Calculations on fergusonite gadolinium niobate (+2% [010] uniaxial strain, lateral dimensions fixed) with DFT-PBEsol yield a nearest-neighbor distance averaged over all atoms of 1.958 angstrom, a shortest Gd–neighbor distance in the first coordination shell of 2.326 angstrom and a first-shell Gd bond distance (max.) of 2.461 angstrom.

Calculations on LaNi5 [P6/mmm] (on the lattice of PuNi5) with DFT-PBEsol yield a nearest-neighbor distance averaged over all atoms of 2.453 angstrom and an average of the 18 shortest interatomic distances from the La site of 2.982 angstrom.

Calculations on GaBN2 [Aem2] (using the AlBN2 cell parameters) with r²SCAN+rVV10 yield a nearest-neighbor distance averaged over all atoms of 1.537 angstrom and an average of the 3 shortest interatomic distances from the Ga site of 1.821 angstrom.

Calculations on La3Mg4Lu [P4/mmm] ((001) plane strained biaxially by +2.25%, remaining dimensions unchanged) with DFT (r2SCAN) yield a nearest-neighbor distance averaged over all atoms of 3.409 angstrom, a shortest La–neighbor distance in the first coordination shell of 3.473 angstrom and a first-shell La bond distance (max.) of 4.096 angstrom.

With DFT-PBEsol, we obtain for YCd4 [P21/m] (using the YGa4 cell parameters) (remark: doubtful: a control may not isolate what it is meant to, or may not be quite as described) a nearest-neighbor distance averaged over all atoms of 2.917 angstrom.

Calculations on Sr2VGeO6 [Fm-3m] (+2.25% shear strain between [001] and [110]) with DFT (r2SCAN) yield a nearest-neighbor distance averaged over all atoms of 2.055 angstrom.

Calculations on GaIn5As3Sb3 [Pmm2] (+3.6% uniaxial strain along [100], other dimensions held) with DFT (r2SCAN) yield a nearest-neighbor distance averaged over all atoms of 2.674 angstrom, a shortest Sb–neighbor distance in the first coordination shell of 2.665 angstrom and a first-shell Sb bond distance (max.) of 2.856 angstrom.

Calculations on NaInHfF6 [P312] (+3% biaxial strain in the (10-10) plane, other dimensions held) with hybrid DFT (HSE06) yield a nearest-neighbor distance averaged over all atoms of 2.132 angstrom, a shortest In–neighbor distance in the first coordination shell of 2.847 angstrom and a first-shell In bond distance (max.) of 2.970 angstrom.

With DFT (r2SCAN), we obtain for Y3PdAg2 [P4/mmm] (using the Y3PdZn2 cell parameters) a nearest-neighbor distance averaged over all atoms of 3.050 angstrom and an average of the 14 shortest interatomic distances from the Ag site of 3.286 angstrom.

With r²SCAN+D3(BJ), we obtain for HfTiVSe6 [Cm] (+3% uniaxial strain along [010], other dimensions held) a nearest-neighbor distance averaged over all atoms of 2.550 angstrom, a shortest Hf–neighbor distance in the first coordination shell of 2.616 angstrom and a first-shell Hf bond distance (max.) of 2.663 angstrom.

With DFT-PBEsol, we obtain for In2Ga2SbTe3 [Imm2] (using the Al2In2SbTe3 cell parameters) a nearest-neighbor distance averaged over all atoms of 2.908 angstrom and an average of the 6 shortest interatomic distances from the Ga site of 2.954 angstrom.

With DFT (r2SCAN), we obtain for CaScSb2 [I4/mmm] ((001) plane strained biaxially by +3.6%, remaining dimensions unchanged) a nearest-neighbor distance averaged over all atoms of 3.100 angstrom, a shortest Sc–neighbor distance in the first coordination shell of 2.909 angstrom and a first-shell Sc bond distance (max.) of 3.309 angstrom.

With DFT (r2SCAN), we obtain for ZrRhPdAg [Pmmm] (on the lattice of ZrRhPdCu) a nearest-neighbor distance averaged over all atoms of 2.692 angstrom and an average of the 12 shortest interatomic distances from the Ag site of 2.781 angstrom.

With DFT (r2SCAN), we obtain for Hf5ZrSe8 [P1] (+1% uniaxial strain along [001], other dimensions held) a nearest-neighbor distance averaged over all atoms of 2.676 angstrom, a shortest Se–neighbor distance in the first coordination shell of 2.642 angstrom and a first-shell Se bond distance (max.) of 2.929 angstrom.

Calculations on C2H6Se6 [P21/c] (-1.5% [010] uniaxial strain, lateral dimensions fixed) with HSE06+D3 yield a nearest-neighbor distance averaged over all atoms of 1.517 angstrom, a shortest C–neighbor distance in the first coordination shell of 1.461 angstrom and a first-shell C bond distance (max.) of 1.461 angstrom.

Calculations on molybdenum diphosphide [Cmc21] ((001) plane strained biaxially by +1.6%, remaining dimensions unchanged) with DFT (r2SCAN) yield a nearest-neighbor distance averaged over all atoms of 2.286 angstrom, a shortest Mo–neighbor distance in the first coordination shell of 2.510 angstrom and a first-shell Mo bond distance (max.) of 2.554 angstrom.

Calculations on V4C2InSn [P-6m2] (using the V4C2SnGe cell parameters) with DFT (r2SCAN) yield a nearest-neighbor distance averaged over all atoms of 2.203 angstrom and an average of the 6 shortest interatomic distances from the In site of 2.796 angstrom.

With DFT (r2SCAN), we obtain for Ti6O [P-31c] (+2% biaxial strain in the (0001) plane, other dimensions held) a nearest-neighbor distance averaged over all atoms of 2.110 angstrom, a shortest O–neighbor distance in the first coordination shell of 2.110 angstrom and a first-shell O bond distance (max.) of 2.110 angstrom.

Calculations on zirconium monosilicide [Cmmm] (using the TiSi cell parameters) with DFT (r2SCAN) yield a nearest-neighbor distance averaged over all atoms of 2.630 angstrom and an average of the 12 shortest interatomic distances from the Zr site of 2.740 angstrom.

Calculations on Ni6AlTe2 [I4mm] (+3% [001] uniaxial strain, lateral dimensions fixed) with DFT (r2SCAN) yield a nearest-neighbor distance averaged over all atoms of 2.510 angstrom, a shortest Ni–neighbor distance in the first coordination shell of 2.487 angstrom and a first-shell Ni bond distance (max.) of 2.788 angstrom.

With DFT (r2SCAN), we obtain for HfMn2Zn3 [P4/mmm] (using the HfTi2Zn3 cell parameters) a nearest-neighbor distance averaged over all atoms of 2.714 angstrom and an average of the 14 shortest interatomic distances from the Mn site of 2.889 angstrom.

With DFT (r2SCAN), we obtain for Y2AgCd [P4/mmm] ((001) plane strained biaxially by +3.6%, remaining dimensions unchanged) a nearest-neighbor distance averaged over all atoms of 3.243 angstrom, a shortest Cd–neighbor distance in the first coordination shell of 3.307 angstrom and a first-shell Cd bond distance (max.) of 3.794 angstrom.

With DFT (r2SCAN), we obtain for BaMnNiP2 [I-4m2] (strained +4.5% in shear between [001] and [100]) a nearest-neighbor distance averaged over all atoms of 2.421 angstrom, a shortest Ba–neighbor distance in the first coordination shell of 3.263 angstrom and a first-shell Ba bond distance (max.) of 3.772 angstrom.

With DFT (r2SCAN), we obtain for ε-Cu3Sn [Pmmn] (+1.5% shear strain between [010] and [100]) a nearest-neighbor distance averaged over all atoms of 2.608 angstrom, a shortest Cu–neighbor distance in the first coordination shell of 2.581 angstrom and a first-shell Cu bond distance (max.) of 2.967 angstrom.